Zr2Fe5B4 [Fmmm] by DFT-r2SCAN -> absorption of a small sphere in water (400 to 700 nm) 14 μm²/μm³, absorption of a small sphere in water (700 to 1350 nm) 5.1 μm²/μm³
Fe2RhAl4 [P2/m] by DFT-r2SCAN -> log moment slope with log volume 1.53, hydrostatic bulk modulus 132 GPa
Y5As4Se [Immm] by DFT-r2SCAN -> reflectance (450 nm) 35 %, reflectance (550 nm) 33 %, reflectance (633 nm) 31 %, reflectance (650 nm) 31 %
Zr4IrN2 [Cmcm] by DFT-r2SCAN -> states at the Fermi level 0.41 per eV per atom
K3Au3Bi2 [R-3m] by r2SCAN+rVV10 -> electrons per atom (filled shells, K 3p) 6.0, band centre from the valence band top (filled shells, K 3p) -14.64 eV, electrons per atom (filled shells, Au 5d) 9.8, band centre from the valence band top (filled shells, Au 5d) -3.66 eV, electrons per atom (filled shells, Bi 6s) 1.8, band centre from the valence band top (filled shells, Bi 6s) -10.47 eV
MnNi4Ge [C2/m] by DFT-r2SCAN -> elastic constant (C44) 114 GPa, elastic constant (C55) 64.7 GPa, elastic constant (C66) 107 GPa, elastic constant (C15) 31.4 GPa, elastic constant (C25) 5.1 GPa, elastic constant (C35) -28.8 GPa
MgTiIrPt [F-43m] by DFT-r2SCAN -> mean Bader basin volume (Mg) 4.8 Å³, mean Bader basin volume (Ti) 9.0 Å³, mean Bader basin volume (Ir) 23.6 Å³, mean Bader basin volume (Pt) 23.0 Å³
La2MgRh4Ga3 [P-4m2] by DFT-r2SCAN -> colour CIELAB (L*) 79, colour CIELAB (a*) -1, colour CIELAB (b*) -2, colour CIELAB (C*) 3
K3Na3ScBr8 [R-3m] by r2SCAN+rVV10 -> nearest neighbours (Sc–Br) 2.80 Å, nearest neighbours (Na–Br) 2.96 Å, nearest neighbours (K–Br) 3.21 Å
V2Ru [C2/m] by DFT-r2SCAN -> reflectance (450 nm) 61 %, reflectance (550 nm) 59 %, reflectance (633 nm) 59 %, reflectance (650 nm) 59 %
KGaCr2O8 [P-3] by DFT-r2SCAN -> nearest neighbours (Cr–O) 1.60 Å, nearest neighbours (Ga–O) 1.95 Å, nearest neighbours (K–O) 2.98 Å
Mg2Pd5ZnSi2 [P4/mbm] by DFT-r2SCAN -> absorption of a small sphere in water (400 to 700 nm) 26 μm²/μm³, absorption of a small sphere in water (700 to 1350 nm) 4.6 μm²/μm³
CaPdPtIn2 [P4/nmm] by DFT-r2SCAN -> shear modulus 17.5 GPa, Young's modulus 49.2 GPa, Poisson ratio 0.41, density 8.62 g/cm³, hydrostatic bulk modulus 84.4 GPa, universal anisotropy index 1.9
Fe4OF6 [C2/c] by r2SCAN+U -> nearest neighbours (Fe–O) 1.94 Å, nearest neighbours (Fe–F) 1.99 Å
BaCu2Zn5 [Immm] by DFT-r2SCAN (remark: metallic, and in good metals electrons carry most of the heat) -> bulk over shear modulus 2.37, longitudinal sound speed 3.37 km/s, transverse sound speed 1.75 km/s, mean sound speed 1.96 km/s, Debye temperature 221 K, minimum lattice thermal conductivity 0.55 W/(m K)
Ce3Sb2N2 [C2/m] by r2SCAN with spin–orbit coupling -> r2SCAN gap with the coupling 0.19 eV
Fr2ThF6 [P-62m] by DFT-r2SCAN -> distance to the next valence band 0.00 eV
Co2PdTa4S12 [C2/m] by r2SCAN+rVV10 -> bulk over shear modulus 2.19, longitudinal sound speed 3.44 km/s, transverse sound speed 1.84 km/s, mean sound speed 2.05 km/s, Debye temperature 229 K, minimum lattice thermal conductivity 0.56 W/(m K)
Ti2AgAu [P4mm] by DFT-r2SCAN -> states at Fermi level with spin-orbit coupling 0.50 per eV per atom
C7H5NOS [P-1] by DFT-HSE06 -> calculated band gap 3.7 eV
Y3Pd2In2 [Cmmm] by DFT-r2SCAN -> hydrostatic bulk modulus 73.2 GPa
Ca2IrGa6 [C2/m] by DFT-r2SCAN -> resistivity times mean free path along worst axis 27.9 ×10⁻¹⁶ Ω m²
Eu2TeF2 [I4/mmm] by DFT-r2SCAN -> energy above hull 3 meV/atom, cohesive energy 4.92 eV/atom, density 7.05 g/cm³, formation energy with spin-orbit coupling -3.229 eV/atom
NaMg4Pd5 [P4/mmm] by DFT-r2SCAN -> formation energy -0.6 eV per atom
C5H15Cl2NPW [P-1] by r2SCAN+rVV10 -> field gradient Vzz (N) 3.79 ×10²¹ V/m², field gradient's asymmetry (N) 0.49, quadrupole coupling size (N) 1.87 MHz, highest NQR line (N) 1.63 MHz, field gradient Vzz (W) 44.7 ×10²¹ V/m², field gradient's asymmetry (W) 0.84
Ca2Fe2Si2C [C2/m] by DFT-r2SCAN -> density 3.85 g/cm³
Ca4Tl3Sn [P4/mmm] by DFT-r2SCAN -> width of hyperbolic range 0.00 eV, mean interband ε2 from 800 to 2500 nm 23
La11Y5O24 [C2] by DFT-r2SCAN -> mean electron effective mass 0.69 electron masses
TlCu6O8Br [Fm-3m] by DFT-r2SCAN -> states at Fermi level with spin-orbit coupling 0.16 per eV per atom
Fr2Zn3F8 [C2/m] by DFT-r2SCAN -> hole mass (along c) 3.8 m_e, hole mass (along b) 11 m_e
CrMnAl24 [C2/m] by DFT-r2SCAN -> volume 16 Å³ per atom
Sc6TeSe5 [C2/m] by DFT-r2SCAN -> electrons per atom (filled shells, Sc 3d) 2.0, band centre from the Fermi level (filled shells, Sc 3d) -3.13 eV, electrons per atom (filled shells, Te 5s) 1.7, band centre from the Fermi level (filled shells, Te 5s) -12.90 eV, electrons per atom (filled shells, Te 5p) 4.7, band centre from the Fermi level (filled shells, Te 5p) -4.38 eV